Computed values

HSE06 run on Ca2Ag4Al5 (Fmmm), neutral Ca self-interstitial (Ca_i), calculated in a cell of 33 atoms finished: average DOS within approximately ±0.4 eV of the Fermi level = 0.281 states/eV per atom
MGGAC run on MgScNiCu (F-43m), neutral Cu vacancy, 32-atom cell finished: average DOS within approximately ±0.4 eV of the Fermi level = 0.644 states/eV per atom
r2SCAN run on Ti3C2O (C2/m), neutral vacant Ti site (VTi) (site 1 of 2), calculated in a cell of 36 atoms finished: average DOS within approximately ±0.4 eV of the Fermi level = 0.285 states/eV per atom
HSE06 run on La4RhO7 (C2/m) finished: average DOS within approximately ±0.4 eV of the Fermi level = 0.151 states/eV per atom
r2SCAN run on Ba2RhPdGa (P4/nmm) finished: average DOS within approximately ±0.4 eV of the Fermi level = 0.420 states/eV per atom
PBEsol run on ordered Mg6AgAl0.5Ga0.5 (Cmmm) finished: average DOS within approximately ±0.4 eV of the Fermi level = 0.381 states/eV per atom, energy relative to the composition-weighted average of Mg6AgAl and Mg6AgGa in their I4/mmm forms = 2.043 meV per atom
PBEsol run on ordered Ta0.5Nb0.5Ru2Co (P4/mmm), neutral vacant Ru site (VRu), calculated in a cell of 32 atoms finished: average DOS within approximately ±0.4 eV of the Fermi level = 1.123 states/eV per atom
LDA run on ordered Zr0.25Ti0.75Ge0.75Si1.25 (P2), Al replacing Ge (AlGe) (next to 2 Ge, 7 Si, 3 Ti and 2 Zr), 1-in-9 replacement finished: average DOS within approximately ±0.4 eV of the Fermi level = 0.406 states/eV per atom
optB88-vdW run on LaScNi2Sn2 (P-3m1), As replacing Sn (AsSn), 25% As doping finished: average DOS within approximately ±0.4 eV of the Fermi level = 0.639 states/eV per atom
PBEsol run on ZrRuPdGa (I-4m2) finished: average DOS within approximately ±0.4 eV of the Fermi level = 0.343 states/eV per atom
r2SCAN+D3(BJ)-ATM run on Mo3Al2C (P4132), Na substituting for Mo, 1 in 12 finished: average DOS within approximately ±0.4 eV of the Fermi level = 0.499 states/eV per atom
r2SCAN run on A15 Ta3Au, Mn replacing Au (MnAu), 1-in-8 replacement finished: average DOS within approximately ±0.4 eV of the Fermi level = 0.975 states/eV per atom
r2SCAN run on In2Bi3Sb (P-6m2) finished: average DOS within approximately ±0.4 eV of the Fermi level = 0.522 states/eV per atom
rMS-RPBEl run on L12 Fe3Pt, Si replacing Pt (SiPt), 1-in-8 replacement finished: average DOS within approximately ±0.4 eV of the Fermi level = 0.914 states/eV per atom, spin polarisation in the vicinity of the Fermi level = -53.10 %, largest local magnetic moment (spin contribution) = 2.807 μB
LDA run on Ta4W3Ir (Pmmm) finished: average DOS within approximately ±0.4 eV of the Fermi level = 0.541 states/eV per atom
PBEsol run on HfPt6Ga (P4/mmm) finished: average DOS within approximately ±0.4 eV of the Fermi level = 0.471 states/eV per atom
PBEsol run on Rh4AlGa3Ge2 (Cm) finished: average DOS within approximately ±0.4 eV of the Fermi level = 0.480 states/eV per atom, energy relative to the composition-weighted average of Rh2Ga2Ge and Rh2Al2Ge in their P-3m1 forms = 0.080 meV per atom
SCAN+rVV10 run on HfZrMoS6 (P312) finished: average DOS within approximately ±0.4 eV of the Fermi level = 0.635 states/eV per atom
optPBE-vdW run on La2Pt3Zn2 (P21/m), Au replacing Zn (AuZn), 1-in-8 replacement finished: average DOS within approximately ±0.4 eV of the Fermi level = 0.502 states/eV per atom
rev-vdW-DF2 run on NbWTe4 (P-3m1), neutral vacant Nb site (VNb), calculated in a cell of 48 atoms (remark: doubtful: the cells may differ in a second way, such as a distortion that only some of them made, so their differences needn't come from the stated change) finished: average DOS within approximately ±0.4 eV of the Fermi level = 0.425 states/eV per atom
r2SCAN run on MoSi5C6 (P3m1), neutral vacant Si site (VSi) (site 4 of 5), calculated in a cell of 48 atoms finished: average DOS within approximately ±0.4 eV of the Fermi level = 0.206 states/eV per atom
r2SCAN+rVV10 run on Nb2WAlC2 (P63mc), Fe replacing Al (FeAl), 1-in-8 replacement finished: average DOS within approximately ±0.4 eV of the Fermi level = 0.347 states/eV per atom, spin polarisation in the vicinity of the Fermi level = -6.27 %, total spin magnetic moment of the cell = 2.919 μB, largest local magnetic moment (spin contribution) = 3.059 μB
MS-PBEl run on WAs2 (C2/m), Sn substituting for W, 16.7% Sn finished: average DOS within approximately ±0.4 eV of the Fermi level = 0.460 states/eV per atom
optB88-vdW run on YB6 (Pm-3m) finished: average DOS within approximately ±0.4 eV of the Fermi level = 0.124 states/eV per atom